Calculated properties

When Ag3Pb2Si3P6 (I-43m) is calculated with r2SCAN+rVV10, the total magnetic moment per atom is 0.00 Bohr magnetons per atom.